When beryllium incorporated on the aluminum sublattice in Al1 I1 Po1 (Pnma, No. 62) is calculated with r2SCAN+rVV10, against HSE06's band edges, the defect's acceptor level, above the valence-band top is 0.69 eV, the defect's deepest level, from the nearer band edge is 0.69 eV and the defect's classical barrier to capture is 1.74 eV.
When Al1 Ga1 Mg1 O4(001) surface (Imma, No. 74) is calculated with DFT-r2SCAN (remark: may be polar), the surface energy is 2.26 J/m².
We ran DFT-HSE06 on BiTa3O9 (Pnma) and found that its calculated band gap is 4.14 eV.
We ran DFT-r2SCAN on Y3As5O12 (R3) and found that its electronic permittivity by r2SCAN is 3.92.
When Ru2HfSi (Fm-3m) is calculated with DFT-r2SCAN, the magnetic moment is 0.00 μB per atom.
We ran DFT-r2SCAN on C3 Hf1 Ti1 W1 (Imm2, No. 44) and found that its shear modulus is 214 GPa and its Young's modulus is 519 GPa.
When Nb4 S1 (P4/nmm, No. 129) is calculated with r2SCAN+D4, the exfoliation energy is 33.3 meV/Å² and the exfoliation energy without the dispersion term is 13.4 meV/Å².
When Al1 O3 Sc1 (R3c, No. 161) is calculated with DFT-HSE06, the static dielectric constant is 14.2.
We ran r2SCAN+rVV10 on Cr1 N4 O1 Zn4 (I-4, No. 82) and found that its formation energy is -0.58 eV per atom.
When NaCaGeTeSe2 (C2/m) is calculated with r2SCAN+rVV10, the formation energy is -1.18 eV per atom.
We ran DFT-HSE06 on Mg9In14GeS32 (R3m) and found that its calculated band gap with spin-orbit coupling is 0.94 eV.
We ran r2SCAN+rVV10 on Sr5Te2S3 (P-3m1) and found that its bulk modulus is 46 GPa.
When Mn5 Si2 (Ibam, No. 72) is calculated with DFT-r2SCAN, the largest atomic moment is 3.43 μB, the magnetisation is 0.11 T, the size of the spin polarisation at Fermi level is 39 % and the lead of parallel spins over the best other order is -119 meV per magnetic atom.
When Ge1 Mn1 Zr1 (P-62m, No. 189) is calculated with DFT-r2SCAN, the shear modulus is 80 GPa and the Young's modulus is 196 GPa.
When Al1 H3 Mo3 N8 O1 Si2(110) surface (Cm, No. 8) is calculated with r2SCAN+D4 (remark: may be polar), the surface energy is 3.26 J/m².
When CeAl3 (Pm-3m) is calculated with DFT-r2SCAN, the shear modulus is 59 GPa and the Young's modulus is 138 GPa.